{"compound": "LaI", "space_group": "P63/mmc", "system": "(10-10) surface, ending in I over 2 La", "method": "r²SCAN+rVV10", "outer atoms move out from slab middle (I) [Å]": 0.12}
{"compound": "As2 Ba2 Mn1 O2 Zn2", "space_group": "I4/mmm", "system": "(103) slab, terminated by half a layer of MnO, with Ba beneath", "method": "r²SCAN", "outer atoms move out from slab middle (Mn) [Å]": -0.34, "outer atoms move out from slab middle (O) [Å]": -0.22}
{"compound": "wurtsalt ZnZrN2", "space_group": "P3m1", "system": "antisite N on the Zn sublattice", "method": "r²SCAN with HSE06 band edges", "transition level above valence band (-1/-2) [eV]": 1.91, "transition level below conduction band (-1/-2) [eV]": 1.30, "transition level above valence band (-2/-3) [eV]": 1.99, "transition level below conduction band (-2/-3) [eV]": 1.22}
{"compound": "C4H8Cl2NpO3", "space_group": "C2/c", "system": "(001) slab, HCl-terminated, with H beneath, from the bulk band edges", "method": "HSE", "ionization potential [eV]": 8.49}
{"compound": "Mg3 O4 Zn1", "space_group": "Pmmm", "system": "F on the O site, Wyckoff position 2s (0.5, 0, 0.24), growth conditions most favorable for the defect", "method": "r²SCAN with HSE06 band edges", "remark": "further charges may be stable", "formation energy with Fermi level at valence band top (charge +1) [eV]": -2.11, "formation energy with Fermi level at valence band top (charge -1) [eV]": 7.85}
{"compound": "B2 Ru1 Y1", "space_group": "Pnma", "system": "(101) slab, YRu-terminated, with Y beneath", "method": "r²SCAN", "work function [eV]": 2.43}
{"compound": "GeTa2O6", "space_group": "Cc", "system": "neutral O vacancy, site 4a at 0.06 0.08 0.3, O-rich", "method": "r²SCAN", "defect formation energy [eV]": 5.45}
{"compound": "Hf1 N2 Ti1", "space_group": "P4/mmm", "system": "Cu in dilute solid solution", "method": "r²SCAN", "remark": "it replaces Ti", "heat of solution at saturation [eV]": 1.39, "change of volume [Å³ per solute atom]": 1.0}
{"compound": "As4 Ga4 S1 Zn1", "space_group": "R3m", "system": "antisite Ga on the Zn sublattice", "method": "r²SCAN with HSE06 band edges", "remark": "further charges may be stable", "transition level above valence band (+1/-1) [eV]": 1.21, "transition level below conduction band (+1/-1) [eV]": 0.21}
{"compound": "N1 Sn2 Ti6", "space_group": "P-3m1", "system": "(10-11) slab, terminated by 2 Ti, with TiSn beneath", "method": "r²SCAN", "work function [eV]": 3.60}
{"compound": "Cd1 S2 Zn1", "space_group": "Pmc21", "system": "S-site vacancy, Wyckoff site 2a, x = 0, y = 0.18, z = 0.39", "method": "r²SCAN with HSE06 band edges", "remark": "further charges may be stable", "transition level above valence band (+2/0) [eV]": 1.26, "transition level below conduction band (+2/0) [eV]": 1.36}
{"compound": "BaAu2O4", "space_group": "I41/a", "system": "F on O's site, in equilibrium with the phases into which the crystal would decompose", "method": "r²SCAN with HSE06 band edges", "remark": "further charges may be stable", "formation energy with Fermi level in mid gap [eV]": 2.22}
{"compound": "Ag2 O7 S2", "space_group": "P-1", "system": "(001) slab, O-terminated, with Ag beneath, from the bulk band edges", "method": "HSE", "electron affinity [eV]": 3.24}
{"compound": "Ca1 N1 Sn1 Sr1", "space_group": "Cmcm", "system": "(010) slab, terminated by half a layer of Sr, with Sn beneath", "method": "r²SCAN", "work function [eV]": 2.19}
{"compound": "Cd1 K1 Sb1", "space_group": "P4/nmm", "system": "Cd-site vacancy", "method": "r²SCAN+rVV10 with HSE06 band edges", "transition level above valence band (0/-1) [eV]": 0.03, "transition level below conduction band (0/-1) [eV]": 0.34, "transition level above valence band (-1/-2) [eV]": 0.12, "transition level below conduction band (-1/-2) [eV]": 0.25}
{"compound": "cubic Y2O3", "space_group": "Ia-3", "system": "Zr on Y's site next to a vacancy of O", "method": "r²SCAN", "binding energy (positive if they attract) (Zr_Y(+1) + v_O(+2) → Zr_Y–v_O(+3)) [eV]": -0.47, "binding energy (positive if they attract) (Zr_Y(+1) + v_O(+1) → Zr_Y–v_O(+2)) [eV]": -0.28, "binding energy (positive if they attract) (Zr_Y(+1) + v_O(0) → Zr_Y–v_O(+1)) [eV]": 0.18, "binding energy (positive if they attract) (Zr_Y(0) + v_O(0) → Zr_Y–v_O(0)) [eV]": 0.37, "binding energy (positive if they attract) (Zr_Y(-1) + v_O(0) → Zr_Y–v_O(-1)) [eV]": 0.41, "binding energy (positive if they attract) (Zr_Y(-1) + v_O(-1) → Zr_Y–v_O(-2)) [eV]": 0.18}
{"compound": "Cu2ZnSi0.875Ge0.125S4", "space_group": "Pmn21", "system": "disordered solid solution", "method": "HSE", "calculated band gap with spin-orbit coupling [eV]": 2.42, "calculated gap bowing [eV]": 1.25}
{"compound": "Ag2 Er1 Se4 Tb1", "space_group": "Cmm2", "system": "Tm on the Tb site, growth conditions giving the lowest defect formation energy", "method": "r²SCAN with HSE06 band edges", "formation energy with Fermi level at valence band top (charge 0) [eV]": 0.02}
{"compound": "In2 Ir1", "space_group": "Fddd", "system": "(010) slab, terminated by half a layer of Ir2In2, with In beneath", "method": "r²SCAN", "outer atoms move out from slab middle (Ir) [Å]": -0.37, "outer atoms move out from slab middle (In) [Å]": 0.11}
{"compound": "AuAsO4", "space_group": "C2/c", "system": "(021) surface, ending in O over half a plane of Au and As, from the bulk band edges", "method": "r²SCAN", "electron affinity [eV]": 5.84}
{"compound": "Rb2 S4 Zn3", "space_group": "Ibam", "system": "(001) slab, terminated by half a layer of Rb, with 2 S beneath", "method": "r²SCAN", "outer atoms move out from slab middle (Rb) [Å]": -0.50}
{"compound": "monoclinic beta-MoO3", "system": "(110) slab, terminated by 2 O, with Mo2O3 beneath", "method": "r²SCAN", "surface energy [J/m²]": 0.28}
{"compound": "beta-Ga2O3", "system": "C–Ga complex (C_O–Ga_i)", "method": "r²SCAN", "metastable transition level above valence band (+5/+4) [eV]": 0.93, "metastable transition level above valence band (+4/+3) [eV]": 0.51, "metastable transition level above valence band (+3/+2) [eV]": 1.08, "metastable transition level above valence band (+2/+1) [eV]": 1.02}
{"compound": "β-Ge3N4", "space_group": "P63/m", "system": "antisite N on the Ge sublattice", "method": "HSE", "transition level above valence band (+1/0) [eV]": 0.87, "transition level below conduction band (+1/0) [eV]": 2.83, "transition level above valence band (0/-1) [eV]": 1.95, "transition level below conduction band (0/-1) [eV]": 1.75, "transition level above valence band (-1/-2) [eV]": 2.79, "transition level below conduction band (-1/-2) [eV]": 0.91}
{"compound": "moissanite-6H (SiC)", "method": "r²SCAN", "calculated least direct gap [eV]": 3.54, "observed": "SiC (cubic, F-43m): smallest direct gap = 6.0 eV (300 K)"}
{"compound": "Li1 Rb1 S3 Th1", "space_group": "Cmcm", "system": "Li vacancy (V_Li) diffusion, ion charge: 1, path: the easiest", "method": "r²SCAN+rVV10 on a learned potential's paths", "migration barrier [eV]": 1.44}
{"compound": "Mg1 Na6 S4", "space_group": "P63mc", "system": "P on the S site, Wyck. 2b, frac. coords. 1/3 2/3 0.06", "method": "r²SCAN with HSE06 band edges", "unpaired electrons (charge +3)": 0.00, "unpaired electrons (charge +2)": 1, "unpaired electrons (charge +1)": 0.00, "unpaired electrons (charge 0)": 1, "unpaired electrons (charge -1)": 0.00}
{"compound": "As1 Ba1 Se3", "space_group": "P21/c", "system": "Cl on the Se site, Wyckoff site 4e at 0.13, 0.19, 0.95, growth conditions giving the lowest defect formation energy", "method": "r²SCAN+rVV10 with HSE06 band edges", "formation energy with Fermi level at valence band top (charge +1) [eV]": 0.26, "formation energy with Fermi level at valence band top (charge 0) [eV]": 1.30, "formation energy with Fermi level at valence band top (charge -1) [eV]": 2.44}
{"compound": "Mg2CdS3", "space_group": "Fdd2", "system": "interstitial S", "method": "HSE", "remark": "further charges may be stable", "transition level above valence band (+2/0) [eV]": 0.62, "transition level below conduction band (+2/0) [eV]": 2.96, "transition level above valence band (0/-2) [eV]": 3.38, "transition level below conduction band (0/-2) [eV]": 0.19}
{"compound": "As2 Ge1 K2", "space_group": "Ibam", "system": "(130) slab, K-terminated, with As and As beneath, from the bulk band edges", "method": "r²SCAN+rVV10", "electron affinity [eV]": 1.52}
{"compound": "Ag3 La1 P2 S8", "space_group": "C2/c", "system": "S-site vacancy, at (0.13, 0.05, 0.02), Wyckoff 8f, defect E_form minimized over allowed chemical potentials", "method": "r²SCAN with HSE06 band edges", "remark": "further charges may be stable", "formation energy with Fermi level at valence band top (charge +2) [eV]": 0.14, "formation energy with Fermi level at valence band top (charge +1) [eV]": 0.47, "formation energy with Fermi level at valence band top (charge 0) [eV]": 0.82}
{"compound": "Gd3 O24 Y13", "space_group": "C2", "system": "(21-1) slab, terminated by 3 O, with 3 O, 3 O, 3 O and GdY5 beneath, from the bulk band edges", "method": "r²SCAN", "ionization potential [eV]": 6.00}